Computed values

Ni10SSe3Si2 (space group Amm2) / SevenNet-0 (machine-learned potential) (remark: doubtful: it includes the strain energy of another functional's geometry) / mixing energy relative to Ni5SiSe2 and Ni5SiS2 in the I4/mmm structure 3.481 meV per atom